the Zr-Ta-W-Au compound Zr4TaWAu2 (#123) (SL with (m, n) = (1, 1)) was studied in r2SCAN, where its volume equals 19.6 Å³/atom.